DFT results

formula  theory  remark  valence band offset Ev(film) − Ev(substrate) [eV]  conduction band offset Ec(film) − Ec(substrate) [eV]
Sb2S3(100)/KBr(110) heterointerface  r²SCAN+rVV10 with HSE06 band edges  -  1.31  -2.42
tetragonal GeO2(110)/Te2O5(001) heterointerface  r²SCAN+rVV10 with HSE06 band edges  -  -0.125  0.290
P-3m1 MgBr2(0001) on F-43m BP(110)  r²SCAN+rVV10 with HSE06 band edges  -  -1.91  1.60
t-HfO2(001)/SrBi2Ta2O9(100) heterointerface  r²SCAN+rVV10 with HSE06 band edges  -  -0.503  2.07
LiCl(100)/Rb2TeCl6(100) heterointerface  r²SCAN+rVV10 with HSE06 band edges  -  -1.74  3.08
cubic ZrO2(110)/trigonal SiO2(10-10) heterointerface  r²SCAN+rVV10 with HSE06 band edges  -  0.404  -2.46
Fm-3m PbSe(100) on Pbam PbZrO3(001)  r²SCAN+rVV10 with HSE06 band edges  -  1.98  -1.24
K2Te(110)/LiH(100) heterointerface  r²SCAN+rVV10 with HSE06 band edges  -  0.296  -0.886
F-43m BeSe(110) on P63mc CdS(11-20)  r²SCAN+rVV10 with HSE06 band edges  -  0.922  2.07
CaO2(001)/MgSb2O6(001) heterointerface, fit 2  r²SCAN+rVV10 with HSE06 band edges  -  0.244  2.08
Tm2O3(110)/cubic LaAlO3(110) heterointerface  r²SCAN+rVV10 with HSE06 band edges  4f levels left out  0.213  0.989
BaF2(110)/AgGaS2(101) heterointerface  r²SCAN+rVV10 with HSE06 band edges  -  -3.83  2.73
BaSiN2(010)/MoO3(100) heterointerface  r²SCAN+rVV10 with HSE06 band edges  -  2.40  3.34
BaO(100)/ThOS(001) heterointerface  r²SCAN+rVV10 with HSE06 band edges  -  1.23  2.61
TiO2(112) [I4_1/amd]/AlAs(110) heterointerface  r²SCAN+rVV10 with HSE06 band edges  -  -3.13  -1.52
BaSe(100)/Mg2Sn(110) heterointerface, fit 2  r²SCAN+rVV10 with HSE06 band edges  -  -2.06  0.569